Computed values

Formula & Case & Functional & z(Br) − z(top atoms of clean surface) [Å] & off-centre displacement of the bromine atom [Å] & Nearest Br–Nb separation [Å] & QTAIM charge of Br [e] & Maximum atomic displacement d_max in the host [Å] \\
\hline
substitutional Br at a top-layer Si site of the Si-terminated NbSi2(10-12) surface & off-site relaxation of Br & rev-vdW-DF2 & 1.09 & 1.78 & 2.65 & -0.56 & 0.29 \\